GeHfSiO$_{6}$ (P2) by MACE-MPA-0 (machine-learned potential) (remark: doubtful: the cell and its end members may not have kept one structure) → E$_{mix}$ (ref. GeSi$_{2}$O$_{6}$ and GeHf$_{2}$O$_{6}$, both C222) -0.246 meV atom⁻¹